Computed values

Task: estimate the r2SCAN+rVV10 result for tetragonal MoB (001) covered by hexagonal NbN (10-10).
Answer: ideal work of separation (W_sep) 2.56 J/m², shortest distance across the interface 1.47 Å and work function of the film minus that of the substrate 0.872 eV

Task: estimate the r2SCAN+rVV10 result for orthorhombic NiSi (011) covered by α-Ta (110), coincidence cell 4.
Answer: ideal work of separation (W_sep) 4.04 J/m², shortest distance across the interface 2.42 Å and work function of the film minus that of the substrate 0.199 eV